First-principles data

Ca2MgZnN [P4/mmm] by r²SCAN => calculated band gap 0.0 eV
Eu₂Zn₂GeSn [#187] by HSE06 (remark: doubtful: it relaxed to a cell whose proportions differ from the given one's by over 8%) => calculated band gap 0.0 eV
Nb₆Ti₇ [#166], with the lattice vectors of Nb₆Mn₇ by PBEsol => calculated band gap 0.0 eV
MnAgCuAl [#216] by LDA => calculated band gap 0.0 eV
MnFe₃ [#51] by r²SCAN => calculated band gap 0.0 eV
Hf₂SnSSe₅ [#156], +2% biaxial strain parallel to (0001), zero out-of-plane strain by MGGAC => calculated band gap 1.3 eV
P₄Se₂S₃ [#15] by r2SCAN+rVV10 => calculated band gap 0.7 eV
Ni4SnSi3 [Cmm2], on the lattice of Ni4GeSi3 by OFR2 => calculated band gap 0.0 eV
TiCoNi2 [P4/mmm], +2% biaxial strain in the (001) plane by LDA => calculated band gap 0.0 eV
AsOF [#9], P = 8 GPa by DD-RSH-CAM => calculated band gap 6.7 eV
RbTaI₆ [#12] by HSE06+D3 => calculated band gap 1.6 eV
GeBiTe₃ [#148] by v2-sregTM => calculated band gap 0.4 eV
MoRh₃Al₂ [#123], uniaxial strain ε = +1.5% along [001] by LDA => calculated band gap 0.0 eV
C₂₀H₁₄N₂O₈ [#2], P = 4 GPa by r2SCAN+D3(BJ) => calculated band gap 1.5 eV
Ag₂ZnGa₂S₅ [#8], -1.5% biaxial strain parallel to (001), zero out-of-plane strain by r²SCAN => calculated band gap 1.1 eV
MoTiSe₄ [#65] by r2SCAN+rVV10 => calculated band gap 0.0 eV
La3NbO7 [Pnma], +2.4% biaxial strain in the (100) plane by PBEsol => calculated band gap 3.1 eV [lab value: unstrained La3NbO7 (phase not stated): band gap = 3.9 eV (powder)]
CdInGaGeN4 [I-4], -2% uniaxial strain along [100] by PBEsol => calculated band gap 0.6 eV
Lu₃Cu₃SeS₅ [#157] by DSH => calculated band gap 2.9 eV
LaSH [P-6m2], at 9 GPa by evGW0@r2SCAN => calculated band gap 3.5 eV
Nb₃ReS₈ [#187] by rev-vdW-DF2 => calculated band gap 0.0 eV
Ga₃Al₃P₄N₂ [#156], (11-20) in-plane biaxial strain of -2.4% by PBE0 => calculated band gap 1.4 eV
Hg₂Pb₃SSe₄ [#160] by r2SCANh => calculated band gap 0.7 eV
Y3LuS4Te2 [P1], Cm order by HSE06 => calculated band gap 2.6 eV
In₃B₅N₆As₂ [#25] by MS-B86bl => calculated band gap 0.0 eV
SnC₂N₂Se₂ [#2] by evGW0@r2SCAN => calculated band gap 3.6 eV
Li₂PbSi [#216] by PBEsol => calculated band gap 0.0 eV
TaNiGe [#189] by HSE06 => calculated band gap 0.0 eV
Cd₃Ga₃Si₂SbO₁₄ [#150] by WC => calculated band gap 2.1 eV
PdTaF6 [Fm-3m], at 4 GPa by PBEsol+DMFT => calculated band gap 1.7 eV
ScRhH₆ [#166] by MS0 => calculated band gap 0.7 eV
CuZnS₂O₈ [#12], (001) in-plane biaxial strain of +0.75% by HSE06 => calculated band gap 3.1 eV